Simulation summary

According to PBEsol+D3, the (11-20) face of rhombohedral CCsO<sub>3</sub> (space group #167) (8.9 Å film) has a work function of 5.9 eV.